First-principles data

tetragonal CeCo2Ge2 [#139], (100) facet, d_slab = 4.0 Å; r2SCAN (remark: doubtful: it includes the strain energy of another functional's geometry); γ<sub>surf</sub> 1.4 J/m^2
TaBa<sub>2</sub>O<sub>4</sub> (001) [I4/mmm, no. 139], 13.3 Å thin film; r2SCAN; γ<sub>surf</sub> 0.4 J/m^2
Ti<sub>6</sub>C<sub>5</sub>O (010) [C2/m, no. 12], 4.5 Å thin film; MACE-MPA-0 (machine-learned potential); γ<sub>surf</sub> 4.0 J/m^2
L12 Pd<sub>3</sub>V (111), 8.9 Å thin film; r2SCAN; γ<sub>surf</sub> 1.6 J/m^2